First-principles data

## TS3 structure on the Mo–O cleavage pathway of MoO2(OH)-OMoO2OH (a molecular model of MoO3) reacting with H3PO4 in water, 4 further explicit waters, etchant at 1 mol/L, a path on which the metal first binds the new group; at this point: Mo-O breaks
B3LYP-D4/C-PCM results
Mo-O distance (bond to the leaving group): 3.049 Å
magnitude of the imaginary frequency: 73 cm-1

## first-order saddle point for OH⁻-induced cleavage of the Mo-O bond of MoO2(OH)-OMoO2OH (MoO3 cluster), in water, 4 further explicit waters, etchant at 1 mol/L, hydrolysis; at this point: Mo-O breaks
B3LYP-D4/C-PCM results
Mo-O distance (bond to the leaving group): 2.997 Å
magnitude of the imaginary frequency: 56 cm-1

## homogeneous gas-phase protolytic reaction between Mo(CH3O)F5 and CH3OH producing Mo(CH3O)2F4 and HF
ωB97X-D3(BJ) results
Mo-O distance (new bond in the first product): 1.81 Å
Mo-O Mayer bond order (new bond in the first product): 1.14
Hirshfeld charge on the Mo in the first product: 1.05 e
H-F distance (new bond in the second product): 0.93 Å
H-F Mayer bond order (new bond in the second product): 0.97

## gaseous MoO2H(iPr-amd), name: (N,N'-diisopropylacetamidinato)hydridodioxomolybdenum
ωB97X-D3(BJ) results
Mo-O distance (center to ligand): 1.680 Å
Mo-H distance (center to ligand): 1.698 Å
shortest Mo-N distance (center to ligand): 2.090 Å
longest Mo-N distance (center to ligand): 2.158 Å
smallest H-Mo-N angle: 74 degrees
largest H-Mo-N angle: 135 degrees

## transition structure of aqueous Mo-O bond scission by water in the MoO2(OH)-OMoO2OH cluster representing MoO3, 2 further explicit waters, in pure water, hydrolysis; at this point: Mo-O breaks
B3LYP-D4/C-PCM results
Mo-O distance (bond to the leaving group): 2.876 Å
magnitude of the imaginary frequency: 58 cm-1

## homogeneous gas-phase protolytic reaction between MoCl4 and CH3CH2OH producing Mo(CH3CH2O)Cl3 and HCl
ωB97X-D3(BJ) results
Mo-O distance (new bond in the first product): 1.83 Å
Mo-O Mayer bond order (new bond in the first product): 1.06
Hirshfeld charge on the Mo in the first product: 0.66 e
H-Cl distance (new bond in the second product): 1.28 Å
H-Cl Mayer bond order (new bond in the second product): 0.99